Computed values

r²SCAN run on amorphous In2O3 (a-In2O3), H atom (neighbours In at 1.88 Å (which has 4 O), In at 1.93 Å (5 O); nearest O at 2.67 and 2.71 Å) at an O vacancy holding one H (charge +1; as H on metal; the missing O was bonded to 4 In; nearest metals In at 1.9 Å, In at 2.2 Å, In at 2.2 Å, In at 2.7 Å and In at 3.4 Å) (remark: such values missed their lab check, which had only other elements; a learned potential made the glass) finished: ²H quadrupole coupling C_Q (eQV_zz/h) = 0.055 MHz, η (EFG) = 0.28
r²SCAN run on amorphous InGaZnO4, H atom (neighbours Ga at 1.62 Å (which has 2 O), Zn at 1.75 Å (4 O); nearest O at 2.21 and 2.47 Å) at an O vacancy with one H 2.6 Å away (charge -1; as H on metal; the missing O was bonded to 1 In, 1 Ga and 1 Zn; the metals nearest to the vacant site are In at 1.5 Å, Ga at 1.6 Å, Ga at 2.6 Å, Ga at 3.5 Å and Ga at 3.6 Å) (remark: such values missed their lab check, which had only other elements; a learned potential made the glass; the structure isn't a minimum in HSE06; metals trap two of the electrons, and in HSE06 such forms are almost never as stable as charge +1) finished: ²H quadrupole coupling C_Q (eQV_zz/h) = 0.077 MHz, η (EFG) = 0.33
HSE06 on r2SCAN geometries run on a-In-Zn-O (cation ratio In:Zn = 2:1), H atom (neighbours In at 1.86 Å (which has 5 O), Zn at 2.21 Å (4 O); nearest O at 2.61 and 2.83 Å) at an O vacancy holding two H (charge +2; as one H on metal and a hydroxyl; the missing O was bonded to 2 In and 2 Zn; nearest metals Zn at 2.2 Å, In at 2.2 Å, Zn at 2.3 Å, In at 2.6 Å and In at 2.9 Å) (remark: such values missed their lab check, which had only other elements; a learned potential made the glass; includes a lasting rearrangement of the glass) finished: ²H quadrupole coupling C_Q (eQV_zz/h) = 0.041 MHz, η (EFG) = 0.04
r²SCAN run on amorphous Ga-Zn oxide (Ga:Zn = 1:2), H atom (of a hydroxyl; nearest O at 1.025 and 1.52 Å; its O has Ga at 1.92 Å (which has 4 O), Zn at 2.01 Å (4 O), Zn at 2.28 Å (5 O)) at interstitial H (charge +1; as a hydroxyl; nearest metals Ga at 2.2 Å, Ga at 2.4 Å, Zn at 2.5 Å, Zn at 2.7 Å and Zn at 2.9 Å) (remark: such values missed their lab check, which had only other elements; a learned potential made the glass) finished: ²H quadrupole coupling C_Q (eQV_zz/h) = 0.144 MHz, η (EFG) = 0.17